HSE06-D3(BJ)//r2SCAN+rVV10 gives the reaction O-Hf(NEt2)3* + H2O → O-Hf(NEt2)2(OH)* + HNEt2 (co-reactant's ligand exchange; following O-H* + Hf(NEt2)4 → O-Hf(NEt2)3* + HNEt2; the grafted Hf is bonded to one O and one OH of the surface) on α-cristobalite SiO2(101) surface with a single-silanol density of 4.9 nm⁻² (in-plane supercell area 1.63 nm²) (remark: r2SCAN+rVV10 missed its lab check on barriers; a barrierless path may exist; a lower path may exist) an activation energy from the adsorbed state of 0.59 eV, an apparent barrier referenced to separated reactants of -0.22 eV, a reverse barrier from the adsorbed products of 0.60 eV and an overall energy barrier including desorption (largest rise from any state to a later one) of 0.64 eV.